compound & symmetry & theory & calculated band-gap energy [eV] \\
\hline
NbCr2C2 & R-3m, No. 166 & HSE & 0.00 \\
CoNiAl4 & P4/mmm, No. 123 & HSE & 0.00 \\